When the aqueous cleavage of the Si-Ge bond of Si(GeH3)(SiH3)(OH)-GeH3 (a cluster model of SiGe) by water (3 further explicit waters, in pure water, direct path with no adduct) is calculated with ωB97M-V/C-PCM//B3LYP-D4 (remark: this method missed its lab check; the change with temperature is unreliable; ωB97M-V's barriers for Ge and SiGe are far above those from measured etch rates), the log10 of the Eyring rate constant per bond (s⁻¹) in pure water at 80 °C is -2.9 and the log10 of the Eyring rate constant per bond (s⁻¹) in pure water at 160 °C is -1.7. When acid hydrolysis of the Ge–O bond in Ge(OH)3-OSiH3 (a cluster model of SiGe oxide) with aqueous H3O⁺ (1 M etchant, no further explicit water, associative path) is calculated with PBE0-D3(BJ)/SMD//B3LYP-D4 (remark: this method missed its lab check; the change with temperature is unreliable; with so few waters the barrier may be far off), the decadic logarithm of the Eyring–Polanyi rate per bond in s⁻¹ at 80 °C with etchant at 1 mol dm⁻³ is 3.5 and the decadic logarithm of the Eyring–Polanyi rate per bond in s⁻¹ at 160 °C with etchant at 1 mol dm⁻³ is 4.2. We ran ωB97M-V/C-PCM//B3LYP-D4 on the aqueous cleavage of the Ge-Ge bond of GeH-Ge at a corner of a ten-atom cage cut from germanium and capped with H, as on a (111) face (a cluster model of germanium) by HF (microsolvated by 3 additional H2O, c(etchant) = 1 mol/L, dissociative path) (remark: this method missed its lab check; the change with temperature is unreliable; ωB97M-V's barriers for Ge and SiGe are far above those from measured etch rates) and found that its decadic logarithm of the Eyring–Polanyi rate per bond in s⁻¹ at 80 °C with etchant at 1 mol dm⁻³ is -21.8. We ran LC-ωPBE-D3(BJ)/SMD//B3LYP-D4 on H2O2-mediated Ga–O bond scission in the Ga2O3 model cluster Ga(OH)F(H2O)-OGa(OH)2(H2O) in water without cleavage of the etchant's O–O bond (plus 3 explicit H2O, etchant conc. 1 M, route beginning with attachment of the incoming group to the metal) (remark: this method missed its lab check; the change with temperature is unreliable; the metal has fewer neighbors than in many solids, so may react far more easily than its film; the metal may hold too few waters; ωB97M-V's barriers on metals are below measured ones; forms with a further bridge, which can be much lower, were left out) and found that its decadic logarithm of the Eyring–Polanyi rate per bond in s⁻¹ at 80 °C with etchant at 1 mol dm⁻³ is 6.4. We ran r2SCAN-D4/SMD//B3LYP-D4 on ScF2(H2O)–NHSc(OH)2(H2O) + H3O⁺(aq) (Sc–N acid hydrolysis, ScN cluster model) (hydrolysis reaction, 3 additional explicit waters, etchant concentration 1 mol/L) (remark: this method missed its lab check; the change with temperature is unreliable; the metal has fewer neighbors than in many solids, so may react far more easily than its film; the metal may hold too few waters; ωB97M-V's barriers on metals are below measured ones; forms with a further bridge, which can be much lower, were left out) and found that its decadic logarithm of the Eyring–Polanyi rate per bond in s⁻¹ at 80 °C with etchant at 1 mol dm⁻³ is 5.6 and its decadic logarithm of the Eyring–Polanyi rate per bond in s⁻¹ at 160 °C with etchant at 1 mol dm⁻³ is 6.7. When the Si(NH2)2(OH)-NHSiH3 + HF reaction in water (Si–N bond breaking, silicon nitride cluster model) (2 added explicit waters, c(etchant) = 1 mol/L, along the associative path) is calculated with ωB97M-V/C-PCM//B3LYP-D4 (remark: this method missed its lab check; the change with temperature is unreliable; probably overstates the barrier, as another protonated group would leave first; a deeper minimum may come first, from which it would be higher; ωB97M-V's Si-N barriers are far below those from measured etch rates), the decadic logarithm of the Eyring–Polanyi rate per bond in s⁻¹ at 80 °C with etchant at 1 mol dm⁻³ is 4.0. When Si-B bond breaking in the B-doped Si model anion SiF3-BH3⁻ by HF2⁻ in aqueous solution (3 added explicit waters, c(etchant) = 1 mol/L, along the associative path) is calculated with DLPNO-CCSD(T)/CBS//B3LYP-D4 plus ωB97M-V/SMD solvation (remark: this method missed its lab check; the change with temperature is unreliable; continuum solvation is poor at so high a charge), the decadic logarithm of the Eyring–Polanyi rate per bond in s⁻¹ at 80 °C with etchant at 1 mol dm⁻³ is -5.1. When the aqueous oxidation of the Ge-Ge bond of Ge(OH)3-GeH3 (a cluster model of germanium) by ClO⁻ (3 further explicit waters, etchant at 1 mol/L, one-step oxidation) is calculated with LC-ωPBE-D3(BJ)/SMD//B3LYP-D4 (remark: this method missed its lab check; the change with temperature is unreliable; only the oxidant's O transfer was searched, and its Cl transfer may be much faster; ωB97M-V's barriers for Ge and SiGe are far above those from measured etch rates), the decadic logarithm of the Eyring–Polanyi rate per bond in s⁻¹ at 80 °C with etchant at 1 mol dm⁻³ is -4.8. When H3PO4-mediated Sc–O bond scission in the Sc2O3 model cluster Sc(OH)F(H2O)-OSc(OH)2(H2O) in water (plus 3 explicit H2O, etchant conc. 1 M, route beginning with attachment of the incoming group to the metal) is calculated with PBE0-D3(BJ)/SMD//B3LYP-D4 (remark: this method missed its lab check; the change with temperature is unreliable; the metal has fewer neighbors than in many solids, so may react far more easily than its film; the metal may hold too few waters; ωB97M-V's barriers on metals are below measured ones; forms with a further bridge, which can be much lower, were left out), the decadic logarithm of the Eyring–Polanyi rate per bond in s⁻¹ at 80 °C with etchant at 1 mol dm⁻³ is 5.4 and the decadic logarithm of the Eyring–Polanyi rate per bond in s⁻¹ at 160 °C with etchant at 1 mol dm⁻³ is 6.7. We ran LC-ωPBE-D3(BJ)/SMD//B3LYP-D4 on the aqueous cleavage of the Si-H bond of Si-H at a corner of a ten-atom cage cut from silicon and capped with H, as on a (111) face (a cluster model of silicon) by HF2⁻ with NH4⁺ (extra explicit H2O: 3, etchant: 1 mol/L, preassociated, pathway: direct, no adduct) (remark: this method missed its lab check; the change with temperature is unreliable) and found that its log₁₀(k_TST/s⁻¹) per bond (80 °C, [preassociated etchant] = 1 M) is -8.7. When H3PO4-mediated Sn–O bond scission in the SnO2 model cluster Sn(OH)3-OSn(OH)3 in water (plus 6 explicit H2O, etchant conc. 1 M, route beginning with attachment of the incoming group to the metal) is calculated with ωB97M-V/C-PCM//B3LYP-D4 (remark: this method missed its lab check; the change with temperature is unreliable; the metal has fewer neighbors than in many solids, so may react far more easily than its film; the metal may hold too few waters; ωB97M-V's barriers on metals are below measured ones; forms with a further bridge, which can be much lower, were left out), the decadic logarithm of the Eyring–Polanyi rate per bond in s⁻¹ at 80 °C with etchant at 1 mol dm⁻³ is 4.0 and the decadic logarithm of the Eyring–Polanyi rate per bond in s⁻¹ at 160 °C with etchant at 1 mol dm⁻³ is 5.8. When HCl-mediated In–N bond scission in the InN model cluster In(OH)F(H2O)-NHIn(OH)2(H2O) in water (route starting with metal binding of the new group, in 1 M pre-associated etchant with 3 extra explicit solvent waters) is calculated with ωB97M-V/C-PCM//B3LYP-D4 (remark: this method missed its lab check; the change with temperature is unreliable; the metal has fewer neighbors than in many solids, so may react far more easily than its film; the metal may hold too few waters; ωB97M-V's barriers on metals are below measured ones; forms with a further bridge, which can be much lower, were left out), the log₁₀(k_TST/s⁻¹) per bond (80 °C, [preassociated etchant] = 1 M) is 2.2.